Simulation summary

LiOH (P4/nmm, #129) by rev-vdW-DF2 => electron band mass 0.67 m_0
ScY₂AlO₆ (R3, #146) by GGA-PBEsol => electron band mass 1.99 m_0